{"compound": "NaLiMgCl4", "space_group": "Imma, no. 74", "method": "DFT (r2SCAN)", "average partial charge on sodium by Bader partitioning [e]": 0.87, "average partial charge on lithium by Bader partitioning [e]": 0.91, "average partial charge on magnesium by Bader partitioning [e]": 1.75, "average partial charge on chlorine by Bader partitioning [e]": -0.88}
{"compound": "AgCuAl2Te4", "space_group": "I-42m, no. 121", "method": "r2SCAN+rVV10", "shear modulus of elasticity [GPa]": 21.0, "E [GPa]": 55.9, "Poisson's ratio": 0.33, "volumetric mass density [g/cc]": 5.35, "bulk modulus [GPa]": 55.1, "elastic anisotropy (universal index)": 0.72}
{"compound": "NbPtAu", "space_group": "Cmcm, no. 63", "method": "DFT (r2SCAN)", "formation energy from the elements [eV per atom]": -0.47}
{"compound": "RbH2Cl", "space_group": "Pmmn, no. 59", "method": "r2SCAN+rVV10", "average volume per atom [A^3/atom]": 21.5}